According to r2SCAN meta-GGA, ordered Mg0.25Cd0.5Zn0.25Sb (space group P21) (temperature: 600, carriers: electrons, doping: 19) has an AMSET electron mobility along the second-best axis at 600 K of 149 cm²/(V s), a fraction of electron scattering due to polar phonons in the pure crystal at 600 K of 93 %, an electron POP scattering rate at 600 K (undoped crystal) of 41.1 per ps, an electron drift mobility μ computed using AMSET at a carrier density of 10¹⁹ cm⁻³ and 600 K of 129 cm²/(V s), an electrical conductivity at an electron concentration of 10¹⁹ cm⁻³ and 600 K (AMSET) of 207 S/cm and a peak n-type thermoelectric power factor S²σ at 600 K along the most favorable axis, from AMSET of 68.0 μW/(cm K²).
At the r2SCAN meta-GGA level, MgHg3As16 (space group P-1) (temperature: 600, carriers: electrons, doping: 19) shows an AMSET electron mobility along the second-best axis at 600 K of 43 cm²/(V s), a fraction of electron scattering due to polar phonons in the pure crystal at 600 K of 92 %, an electron POP scattering rate at 600 K (undoped crystal) of 78.1 per ps, an electron drift mobility μ computed using AMSET at a carrier density of 10¹⁹ cm⁻³ and 600 K of 47 cm²/(V s), an electrical conductivity at an electron concentration of 10¹⁹ cm⁻³ and 600 K (AMSET) of 76 S/cm and a peak n-type thermoelectric power factor S²σ at 600 K along the most favorable axis, from AMSET of 48.1 μW/(cm K²).
At the r2SCAN meta-GGA level, Rh2ZnSe4 (space group Fd-3m) (temperature: 600, carriers: electrons, doping: 19) shows an AMSET electron mobility along the second-best axis at 600 K of 262 cm²/(V s), a fraction of electron scattering due to polar phonons in the pure crystal at 600 K of 86 %, an electron POP scattering rate at 600 K (undoped crystal) of 12.5 per ps, an electron drift mobility μ computed using AMSET at a carrier density of 10¹⁹ cm⁻³ and 600 K of 149 cm²/(V s), an electrical conductivity at an electron concentration of 10¹⁹ cm⁻³ and 600 K (AMSET) of 238 S/cm and an electron deformation potential of 3.1 eV.
According to r2SCAN meta-GGA, HfCuTlSe3 (space group Cmcm) (temperature: 600, carriers: electrons, doping: 19) has an AMSET electron mobility along the second-best axis at 600 K of 1 cm²/(V s), a fraction of electron scattering due to polar phonons in the pure crystal at 600 K of 98 %, an electron POP scattering rate at 600 K (undoped crystal) of 374.5 per ps, an electron drift mobility μ computed using AMSET at a carrier density of 10¹⁹ cm⁻³ and 600 K of 7 cm²/(V s), an electrical conductivity at an electron concentration of 10¹⁹ cm⁻³ and 600 K (AMSET) of 11 S/cm and a peak n-type thermoelectric power factor S²σ at 600 K along the most favorable axis, from AMSET of 44.7 μW/(cm K²).